DFT results

r2SCAN on r2SCAN+rVV10 geometries run on amorphous SiO₂ surface at a coverage of 4.1 OH per nm², surface O atom (bonded to Si, and to Al of the adsorbate; 0.4 Å below the adsorbate-free surface's top heavy atom; one of 3 alike) beside the adsorbed product of the step O-H* + (O)2AlCl* → (O)3Al* + HCl (earlier: AlCl3 monomer binds at O-H and loses Cl as HCl, then the grafted group loses Cl as HCl to another O-H), coverage 0.69 per nm² (remark: one small patch, and a learned potential made the glass; the surface is metastable, as it has a lower form; the product may have lower forms) finished: Bader charge of O (ground state) = -1.59 e, Bader charge of O (with the core hole, counting its charge) = -0.86 e, range of the initial-state O 1s shifts over the like atoms (highest less lowest) = 0.23 eV
DFT (r2SCAN) run on ordered Hf₀.₅Zr₀.₅O₂ [Pc, monoclinic], Si atom occupying a Hf lattice site complexed with an O interstitial (Si(Hf)–Oᵢ), polar orthorhombic phase, Hf and Zr in alternate (001) planes, charge +2, on the O site with 2 Hf at 2.13 to 2.25 Å and 2 Zr at 2.13 to 2.26 Å finished: Bader charge of O (one atom 0.8 Å from the defect's centre) = -0.82 e, Bader charge of O (one atom 1.8 Å from the defect's centre) = -0.68 e, Bader charge of O (one atom 2.3 Å from the defect's centre, the lower in value of 2 sorts there) = -1.29 e, Bader charge of O (one atom 2.3 Å from the defect's centre, the higher in value of 2 sorts there) = -0.72 e, Bader charge of Hf (one atom 2.6 Å from the defect's centre) = 2.63 e, Bader charge of O (one atom 2.7 Å from the defect's centre) = -1.51 e
r2SCAN on r2SCAN+rVV10 geometries run on Si₀.₅Ge₀.₅(100) with all dimers as OH–Si–Ge–H, alternating in orientation along the row, surface O atom (bonded to Si, and to Si of the adsorbate; 0.1 Å above the adsorbate-free surface's top heavy atom) beside the adsorbed product of the step O-H* + SiMe3(NMe2) → O-SiMe3* + HNMe2, coverage 0.82 per nm² (remark: one random arrangement of the alloy; the product may have lower forms) finished: Bader charge of O (ground state) = -1.65 e, Bader charge of O (with the core hole, counting its charge) = -0.96 e
DFT (r2SCAN) run on monoclinic HfO₂ [P2₁/c, monoclinic], F atom occupying an O lattice site complexed with a Mg atom occupying a Hf lattice site (FO–MgHf), charge -1, on the O site with 3 Hf at 2.04 to 2.14 Å finished: Bader charge of O (mean over 2 atoms 3.6 Å from the defect's centre) = -1.30 e, Bader charge of O (one atom 3.7 Å from the defect's centre) = -1.36 e
r2SCAN on r2SCAN+rVV10 geometries run on (2×2) phase of fcc-site O on Ir(111) at 1/4 ML coverage, surface O atom (bonded to 2 Ir, and to Si of the adsorbate; 0.5 Å above the adsorbate-free surface's top heavy atom) beside intact adsorbed SiH2, coverage 0.98 per nm² (remark: at best metastable, as a reacted form is lower; a bond of the surface opens) finished: Bader charge of O (ground state) = -1.20 e, Bader charge of O (with the core hole, counting its charge) = -0.84 e
DFT (r2SCAN) run on InGaZnO4 [P2/m], Si on Ga's site next to a vacancy of Zn, Ga and Zn ordered in rows, charge -1, atom: O with 1 Si at 1.65 Å and 2 Zn at 2.00 to 2.04 Å, 1.6 Å from the defect finished: Bader charge of O (ground state) = -1.51 e, change in the Bader charge of O (from the perfect crystal) = -0.21 e
r2SCAN on r2SCAN+rVV10 geometries run on clean Si(100)-p(2×2) with buckled dimers, O atom (in C3H9OSi; bonded to Si, and to Si of the surface) of reacted SiMe3(OMe) (split into C3H9OSi (on Si) and CH3 (on Si)), coverage 0.85 per nm² (remark: other products may be lower) finished: Bader charge of O (ground state) = -1.65 e, Bader charge of O (with the core hole, counting its charge) = -0.95 e, adsorbate's gain of Bader electrons with the core hole (which overstates the charge transfer) = 0.20
DFT (r2SCAN) run on rutile SnO₂, Pt atom occupying a Sn lattice site (PtSn), charge 0, atom: O with 1 Pt at 2.03 Å and 2 Sn at 2.07 Å, 2.0 Å from the defect finished: Bader charge of O (ground state) = -1.13 e, change in the Bader charge of O (from the perfect crystal) = 0.16 e
r2SCAN on r2SCAN+rVV10 geometries run on bare β-Ga₂O₃ (010) surface, O atom (in ClMoO2; bonded to Mo) of the adsorbed product of the step MoO2Cl2 → MoO2Cl* + Cl*, coverage 0.73 per nm² (remark: the surface is metastable, as it has a lower form; the product may have lower forms) finished: Bader charge of O (ground state) = -0.75 e
r2SCAN on r2SCAN+rVV10 geometries run on Ru(0001)-(2×2) with 0.25 ML of O in hcp sites, O atom (bonded to Ru, and to 2 Ru of the surface) of intact adsorbed RuO4, coverage 0.99 per nm² (remark: partly dissociated, with a bond stretched by over 18%; at best metastable, as a reacted form is lower) finished: Bader charge of O (ground state) = -0.86 e, Bader charge of O (with the core hole, counting its charge) = -0.65 e, adsorbate's gain of Bader electrons with the core hole (which overstates the charge transfer) = 0.82
r2SCAN on r2SCAN+rVV10 geometries run on 4H-SiC(0001) surface with each topmost Si atom capped by one H atom, O atom (in OH; bonded to H, and to Si of the surface) of reacted atomic O (turned into OH (with H from the slab, on Si)), coverage 1.02 per nm² (remark: other products may be lower) finished: Bader charge of O (ground state) = -1.45 e, Bader charge of O (with the core hole, counting its charge) = -0.85 e, adsorbate's gain of Bader electrons with the core hole (which overstates the charge transfer) = 0.21
DFT (r2SCAN) run on TiSi₂ [Fddd, orthorhombic], bound O–vacancy pair, with the vacancy on the Si site,, O next to 1 Si and 2 Ti finished: Bader charge of O = -1.47 e, Bader volume of O = 11.4 Å³
DFT (r2SCAN) run on amorphous Al2O3 between W(110) electrodes with 6.2 more O per nm², O atom (bonded to 3 Al at 1.78 to 1.91 Å; 3.7 Å into the amorphous Al2O3 from the electrode's outer plane) in a stack (remark: one small model of the interface; the stack has a lower, rebuilt form) finished: Bader charge of O (ground state) = -1.72 e, gain of electrons on the atom with a core hole (in the bands within about 1 eV of the Fermi level) = 0.00
DFT (r2SCAN) run on rutile GeO₂ [P4₂/mnm, tetragonal], Ga atom occupying a Ge lattice site (GaGe), charge -1 finished: Bader charge of O (mean over 4 atoms 1.9 Å from the defect's centre) = -1.30 e, Bader charge of O (mean over 2 atoms 2.0 Å from the defect's centre) = -1.29 e, Bader charge of Ge (mean over 2 atoms 2.9 Å from the defect's centre) = 2.59 e, Bader charge of O (mean over 4 atoms 3.3 Å from the defect's centre) = -1.29 e, Bader charge of Ge (mean over 3 atoms 3.4 Å from the defect's centre) = 2.58 e
DFT (r2SCAN) run on hafnon (HfSiO₄), oxygen–silicon divacancy (VO–VSi), charge -2 finished: Bader charge of O (one atom 2.0 Å from the defect's centre) = -1.17 e, Bader charge of O (mean over 2 atoms 2.2 Å from the defect's centre) = -1.19 e, Bader charge of Hf (one atom 2.6 Å from the defect's centre) = 2.67 e, Bader charge of O (mean over 5 atoms 3.0 Å from the defect's centre) = -1.48 e, Bader charge of Hf (one atom 3.0 Å from the defect's centre) = 2.69 e, Bader charge of Hf (one atom 3.2 Å from the defect's centre) = 2.69 e
r2SCAN on r2SCAN+rVV10 geometries run on clean (010)-oriented NiSi surface (Pnma convention, b shorter than a and c), O atom (bonded to 2 Si of the surface; one of 2 alike) of reacted O2 (split into 2 × O (on Si)), coverage 0.89 per nm² (remark: the thin slab distorts; the surface is metastable, as it has a lower form; other products may be lower) finished: Bader charge of O (ground state) = -1.59 e, Bader charge of O (with the core hole, counting its charge) = -0.98 e, adsorbate's gain of Bader electrons with the core hole (which overstates the charge transfer) = 0.40